{"compound": "tetragonal (P42/nmc) HfO2 with Sr on 6.25% of the cation sites and W on 6.25% of the cation sites", "system": "stress-free, one quasi-random Hf28Sr2W2O64 cell", "method": "r2SCAN", "remark": "not checked against measurements; the tetragonal cell is distorted, and is tetragonal only on average", "mean optical permittivity": 4.74}